First-principles data

gaseous [(MgBr2)2]⁺, doublet, cation of: magnesium dibromide dimer / ωB97X-D3(BJ) / Hirshfeld charge on each Mg atom: 0.64 e / least positive Hirshfeld charge on one Br atom: -0.13 e / most positive Hirshfeld charge on one Br atom: -0.01 e / Hirshfeld spin population on each Mg atom: 0.02 / lowest Hirshfeld spin population on one Br atom: 0.00 / highest Hirshfeld spin population on one Br atom: 0.49